DFT results

Q: What does r2SCAN+rVV10 give for a-La0.47Al0.28Hf0.25OxNy (N/(N+O) = 0.44) (remark: a learned potential made the glass; this method failed its lab check; its conductivities tend to be low)?
A: The Allen-Feldman thermal conductivity (600 K) is 0.819 W/(m K).

Q: What does r2SCAN+rVV10 give for amorphous Ba39Al33Si18B10 oxynitride with 34% N (remark: a learned potential made the glass)?
A: The longitudinal speed of sound is 4.70 km/s and the transverse speed of sound is 2.46 km/s.

Task: estimate the r2SCAN+rVV10 result for amorphous Si52H25C23 at 2.187 g/cm³ (remark: a learned potential made the glass; this method failed its lab check; its conductivities tend to be low).
Answer: Allen-Feldman thermal conductivity at 300 K 0.660 W/(m K) and thermal diffusivity at 300 K 0.365 mm²/s

Q: What does r2SCAN+rVV10 give for amorphous Hf31Al30Si21Y18 oxide (remark: a learned potential made the glass)?
A: The electronic dielectric constant is 3.34 and the static dielectric constant is 12.7.